DFT results

| crystal | symmetry | method | B<sub>0</sub> [GPa] |
|---|---|---|---|
| cubic Ac1 Li3 N2 | Ia-3, no. 206 | r2SCAN | 64 |
| tetragonal Cu1 Ge2 Ni5 | I4/mmm, no. 139 | r2SCAN | 205 |
| rhombohedral Ir1 Li1 O2 | R-3m, no. 166 | r2SCAN | 130 |
| orthorhombic Cu2 Ni13 V3 | Cmmm, no. 65 | r2SCAN | 225 |
| TlSn2Sb | I-42d | r2SCAN | 35 |
| cubic Mg7 Sn1 Te8 | F-43m, no. 216 | r2SCAN | 35 |
| monoclinic La<sub>2</sub>NiMnO<sub>6</sub> | - | r2SCAN+U | 167 |
| orthorhombic Be1 P4 Zn5 | Pmmn, no. 59 | r2SCAN | 80 |
| orthorhombic Ba2 In2 Se5 | Pbca, no. 61 | r2SCAN+rVV10 | 33 |
| tetragonal Ca4 O5 Pd1 | I4/m, no. 87 | r2SCAN+rVV10 | 130 |
| SnGe19Si12 | I-43m | r2SCAN | 80 |
| Nd2LuPt2 | R-3 | r2SCAN | 75 |
| ζ′-Ag<sub>2</sub>Ga | - | r2SCAN | 97 |
| monoclinic Ca4 O20 Tc5 | C2/c, no. 15 | r2SCAN | 61 |
| trigonal B2 Sb6 Ti9 V1 | P312, no. 149 | PBEsol | 136 |
| monoclinic As3 Se6 Y7 | C2/m, no. 12 | r2SCAN | 65 |